HSE predicts that a substitutional Au impurity at the Ga site (Au_Ga) in hexagonal GaN (charge 0, spin 1, about Cs symmetry, nucleus: Ga with 4 N at 1.93 to 1.96 Å, 3.12 Å from the atom with the most spin, mean of 2 alike) (remark: the ground state is unsure) has a nuclear quadrupole coupling constant (NQCC) of gallium-69 of 6.02 MHz, an EFG asymmetry parameter η of 0.51, a site spin magnetisation (Voronoi-cell integration) of 0.004 electrons, a local s-channel spin population (PAW-sphere projection) of -0.001 electrons and a d contribution to the site's PAW-sphere spin magnetisation of 0.004 electrons. PBEsol on HSE06 geometries gives a substitutional Ag impurity at the Ga site (Ag_Ga) in β-Ga₂O₃ (charge 0, spin 1, on the Ga site with 6 O at a mean 2.00 Å, about Cs symmetry, nucleus: Ga with 4 O at 1.83 to 1.86 Å, 3.36 Å from the atom with the most spin, mean of 2 alike) a nuclear quadrupole coupling constant (NQCC) of gallium-69 of 13.0 MHz and a site spin magnetisation (Voronoi-cell integration) of 0.003 electrons.